Q: What does r2SCAN give for V4CoNi4 in I4/mmm?
A: The a-axis lattice constant is 7.775 Å, the lattice parameter c is 3.428 Å, the ρ is 7.972 g/cm³ and the mean distance to the closest neighbouring atom is 2.464 Å.

Q: What does PBEsol give for CoPt2Pd2 in I4/mmm (at 15 GPa)?
A: The a-axis lattice constant is 2.660 Å, the lattice parameter c is 18.70 Å, the ρ is 16.61 g/cm³, the mean distance to the closest neighbouring atom is 2.595 Å, the minimum first-shell coordination distance d_min of Co is 2.551 Å and the longest Co–X distance (X = first-shell neighbor) is 2.660 Å.

Task: estimate the r2SCAN result for Pb4Ge3Sn in Cmm2.
Answer: a-axis lattice constant 8.684 Å, b-axis length 9.188 Å, lattice parameter c 6.713 Å, ρ 7.226 g/cm³, mean distance to the closest neighbouring atom 2.672 Å and minimum first-shell coordination distance d_min of Sn 2.692 Å

Q: What does r2SCAN give for MgHgSn2As4 in I-4?
A: The a-axis lattice constant is 6.120 Å, the lattice parameter c is 11.98 Å, the ρ is 5.639 g/cm³ and the mean distance to the closest neighbouring atom is 2.623 Å.

Q: What does PBEsol give for Pt3Ni in P4/mmm (uniaxial [001] strain of +0.8%)?
A: The a-axis lattice constant is 2.720 Å, the lattice parameter c is 7.562 Å, the ρ is 19.11 g/cm³, the mean distance to the closest neighbouring atom is 2.625 Å, the minimum first-shell coordination distance d_min of Pt is 2.593 Å and the longest Pt–X distance (X = first-shell neighbor) is 2.806 Å.

Q: What does r2SCAN give for TiCrMo2C2N2 in P-3m1?
A: The a-axis lattice constant is 2.845 Å, the lattice parameter c is 22.15 Å, the ρ is 7.352 g/cm³ and the mean distance to the closest neighbouring atom is 2.116 Å.

Task: estimate the r2SCAN result for TaHf7N4 in P3m1.
Answer: a-axis lattice constant 3.201 Å, lattice parameter c 20.51 Å, ρ 13.56 g/cm³, mean distance to the closest neighbouring atom 2.246 Å, minimum first-shell coordination distance d_min of N 2.210 Å and longest N–X distance (X = first-shell neighbor) 2.272 Å

Q: What does r2SCAN give for LaPt4Ag in F-43m?
A: The a-axis lattice constant is 7.637 Å, the ρ is 15.32 g/cm³ and the mean distance to the closest neighbouring atom is 2.845 Å.

Q: What does PBEsol give for Na2CoNiO4 in C2/m?
A: The a-axis lattice constant is 10.42 Å, the b-axis length is 2.890 Å, the lattice parameter c is 5.116 Å, the ρ is 4.968 g/cm³, the mean distance to the closest neighbouring atom is 2.013 Å and the angle β between the conventional lattice vectors a and c is 99.05 deg.

Q: What does PBEsol give for V3Te2Se2 in C2/m (moments aligned ferromagnetically)?
A: The a-axis lattice constant is 13.70 Å, the b-axis length is 3.474 Å, the lattice parameter c is 6.329 Å, the ρ is 7.027 g/cm³, the mean distance to the closest neighbouring atom is 2.500 Å and the angle β between the conventional lattice vectors a and c is 117.3 deg.

Task: estimate the r2SCAN+rVV10 result for α-PbO in P4/nmm (+2% uniaxial strain along [110]).
Answer: a-axis lattice constant 4.021 Å, lattice parameter c 4.927 Å, ρ 9.310 g/cm³, mean distance to the closest neighbouring atom 2.325 Å, minimum first-shell coordination distance d_min of Pb 2.325 Å and longest Pb–X distance (X = first-shell neighbor) 2.325 Å
Measurements on unstrained PbO (P4/nmm) find a = 3.972, c = 5.018 Å. Measurements on unstrained PbO (litharge, tetragonal, P4/nmm) find a density of 9.14 g/cm³ (specific gravity).

Task: estimate the HSE06+D3 result for Hf4SnS6Se4 in P3m1 (under 0.5 GPa).
Answer: a-axis lattice constant 3.666 Å, lattice parameter c 30.29 Å, ρ 6.315 g/cm³, mean distance to the closest neighbouring atom 2.570 Å and average distance from the Sn site to its 6 nearest neighbors 2.609 Å

Task: estimate the r2SCAN result for Ti4CoAg8Al3 in P4/mmm (under 8 GPa).
Answer: a-axis lattice constant 2.913 Å, lattice parameter c 29.19 Å, ρ 8.006 g/cm³, mean distance to the closest neighbouring atom 2.710 Å and average distance from the Ag site to its 13 nearest neighbors 2.852 Å

Q: What does HSE06 give for AlAu3O6 in C2/m (uniaxial [010] strain of +1%) (remark: doubtful: two programs disagree under PBEsol)?
A: The a-axis lattice constant is 9.047 Å.

Task: estimate the r2SCAN result for In2ZnN in Cmcm (uniaxial [100] strain of -1.5%).
Answer: a-axis lattice constant 3.302 Å, b-axis length 16.55 Å, lattice parameter c 4.914 Å, ρ 7.641 g/cm³, mean distance to the closest neighbouring atom 2.409 Å and minimum first-shell coordination distance d_min of In 2.277 Å

Task: estimate the HSE06 result for Mg3Hg4Se2Te5 in R3m (uniaxial [0001] strain of +0.8%).
Answer: a-axis lattice constant 4.514 Å, lattice parameter c 77.69 Å, ρ 6.072 g/cm³, mean distance to the closest neighbouring atom 2.741 Å, minimum first-shell coordination distance d_min of Te 2.779 Å and longest Te–X distance (X = first-shell neighbor) 2.849 Å